| Compound | Space group | System | Functional | Remark | Log10 of the vacancies per host atom needed to trap half of the H (100 °C) | Log10 of the vacancies per host atom needed to trap half of the H (400 °C) | Log10 of the vacancies per host atom needed to trap half of the H (800 °C) |
|---|---|---|---|---|---|---|---|
| HfB2 | P6/mmm | hydrogen trapped by the hafnium vacancy | RPBE on rescaled r2SCAN geometries | not checked against measurements | -18.0 | -10.4 | -6.9 |